## cubic nickel monoaluminide (NiAl) (space group Pm-3m), fluorine substituting for nickel at an off-centre position, CsCl type structure, 108-site supercell
r2SCAN results
partial charge on fluorine from Bader analysis: -1.01 e
minimum F-Al distance: 1.92 Å
offset Δr(F) from the lattice site: 0.74 Å
coordination number of F: 2
V_rel: 3.1 Å3
lowest eigenvalue of the elastic dipole tensor: 1.2 eV